DFT results

Task: estimate the r2SCAN+rVV10//rev-vdW-DF2 result for transfer of OH from adsorbed Mo(OH) to the Mo(111) surface, leaving a Mo adatom (remark: this method puts whole depositions too far uphill).
Answer: reaction energy (each species adsorbed separately) 0.36 eV

Q: What does rev-vdW-DF2 give for 1,3-cyclohexadiene dissociation (C6H8* → cyclo-CH2CHCHCHCHCH* + H*) on Ru(10-15) (chd: 1,3-cyclohexadiene) (remark: not checked against measurements)?
A: The reaction energy (each species adsorbed separately) is -0.41 eV.